With r2SCAN, we obtain for N-site B (4-fold site) in Nb<sub>4</sub>N<sub>5</sub> in I4/m, tetragonal (1-in-20 replacement) an a-axis lattice constant of 6.946 Å, a unit-cell parameter c of 4.256 Å, a ⟨d⟩ from the doped site to its 4 NNs of 2.113 Å and an atomic volume change ΔΩ/Ω<sub>0</sub> of 1.371 %.
With r2SCAN, we obtain for Cu substituting for Mg in CaMgS2O8 in P-3m1 (1 in 6) an a-axis lattice constant of 5.087 Å, a unit-cell parameter c of 6.620 Å, a ⟨d⟩ from the doped site to its 6 NNs of 2.067 Å and an atomic volume change ΔΩ/Ω<sub>0</sub> of 0.106 %.
Calculations on Si-site As (5-fold site) in Mg<sub>5</sub>Si<sub>3</sub> in Fmmm, orthorhombic (1-in-12 replacement) with r2SCAN yield an a-axis lattice constant of 9.532 Å, a b of 9.536 Å, a unit-cell parameter c of 13.61 Å, a d<sub>avg</sub> (doped site to nearest atom) of 2.425 Å and an atomic volume change ΔΩ/Ω<sub>0</sub> of 0.077 %.
With HSE06, we obtain for Nb-site Ti in Cs<sub>5</sub>Nb<sub>2</sub>S<sub>4</sub>Cl<sub>9</sub> in Immm, orthorhombic (1-in-4 replacement) an a-axis lattice constant of 7.379 Å, a b of 10.54 Å, a unit-cell parameter c of 16.58 Å, a ⟨d⟩ from the doped site to its 9 NNs of 2.580 Å and an atomic volume change ΔΩ/Ω<sub>0</sub> of -0.170 %.
Calculations on Nb<sub>2</sub>CN in Cmc2<sub>1</sub>, orthorhombic with r2SCAN yield an a-axis lattice constant of 5.723 Å, a b of 6.003 Å, a unit-cell parameter c of 5.206 Å, a density of 7.866 g/cm3, a mean NN distance of 2.238 Å and a minimum interatomic distance of 2.236 Å.
With r2SCAN, we obtain for Al-site Si (site 2 of 2) in InAl<sub>2</sub>N<sub>3</sub> in R3, rhombohedral (1-in-8 replacement) an a-axis lattice constant of 5.627 Å, a unit-cell parameter c of 15.78 Å, a ⟨d⟩ from the doped site to its 4 NNs of 1.769 Å and an atomic volume change ΔΩ/Ω<sub>0</sub> of 0.021 %.
Calculations on monoclinic ruthenium tetraphosphide with HSE06 yield an a-axis lattice constant of 4.674 Å, a b of 4.663 Å, a unit-cell parameter c of 7.096 Å, a density of 4.895 g/cm3, a mean NN distance of 2.206 Å and a β (conventional cell) of 99.35 °. In experiments on RuP4 (P21/c), the density is 4.86 g/cm³ (r (CdP4 type), 298 K, X-ray density).
Calculations on Ti3CN2 in P21/m with r2SCAN yield an a-axis lattice constant of 4.256 Å, a b of 4.256 Å and a unit-cell parameter c of 6.757 Å.
With HSE06, we obtain for Al-site Ga (site 3 of 3) in In<sub>4</sub>Al<sub>3</sub>P<sub>5</sub>Sb<sub>2</sub> in Cm, monoclinic (with 16.7% gallium) an a-axis lattice constant of 18.13 Å, a b of 4.167 Å, a unit-cell parameter c of 10.23 Å, a ⟨d⟩ from the doped site to its 4 NNs of 2.505 Å and an atomic volume change ΔΩ/Ω<sub>0</sub> of -0.051 %.
Calculations on Cd-site Bi (site 2 of 2) in Cd<sub>3</sub>HgTe<sub>4</sub> in I-42m, tetragonal (1-in-15 replacement) with r2SCAN yield an a-axis lattice constant of 6.593 Å, a unit-cell parameter c of 13.26 Å, a ⟨d⟩ from the doped site to its 4 NNs of 3.047 Å and an atomic volume change ΔΩ/Ω<sub>0</sub> of 2.050 %.
Calculations on Mg2RuGa in P63/mmc with r2SCAN yield an a-axis lattice constant of 4.326 Å, a unit-cell parameter c of 8.633 Å, a density of 5.207 g/cm3, a mean NN distance of 2.679 Å and a minimum interatomic distance of 2.498 Å.
With r2SCAN, we obtain for Ti<sub>6</sub>Ga<sub>2</sub>N in P4/mmm, tetragonal an a-axis lattice constant of 4.077 Å and a unit-cell parameter c of 8.003 Å.